Computed values

Task: estimate the GGA-PBEsol result for the band of the bend of OH bonded to Si (the highest in wavenumber of 3 such; one mode per cell) at the reacting site before the step Sn-O-H* + HfCl4 → Sn-O-HfCl3* + HCl (earlier: SnCl4 binds at O-H and loses Cl as HCl, then H2O replaces the grafted group's Cl with OH, releasing HCl (three times)) on α-cristobalite SiO2(101) with 4.9 single silanols per nm² (1.6 nm² cell) (remark: not checked against measurements; rough, from few k-points).
Answer: per-cell infrared absorption intensity summed over x and y in the surface plane 40 km/mol

Task: estimate the r2SCAN+rVV10 with HSE06 band edges result for Ga-site Zn in GaAlSb2 [P-4m2] (ordered alloy, elemental reference states for all atomic chemical potentials) (remark: not checked against measurements).
Answer: formation energy with the Fermi level at midgap 0.29 eV and favoured charge state with the Fermi energy at the middle of the band gap -1 e

Task: estimate the GGA-PBEsol result for the band of the wag of NH2 bonded to Hf and Si (the highest in wavenumber of 3 such; one mode per cell) at the reacting site after the step N-HfCl3* + N2H4 → N-HfCl2(NHNH2)* + HCl (earlier: HfCl4 binds at N-H and loses Cl as HCl) on β-Si3N4(0001) with 6.0 NH2 and 6.0 NH per nm² (1.5 nm² cell) (remark: such values missed their lab check in r2SCAN+rVV10; the product may have lower forms).
Answer: ν̃_harm 873 cm-1

Q: What does r2SCAN on HSE06 geometries give for Ti-site Mn in rutile (titanium(IV) oxide) (charge +1, spin 2, about C1 symmetry, nucleus: Mn with 6 O at 1.86 to 1.96 Å, part of the defect and with the most spin) (remark: not checked against measurements; a lower, rearranged state exists)?
A: The nuclear quadrupole coupling constant of ⁵⁵Mn is 7.86 MHz.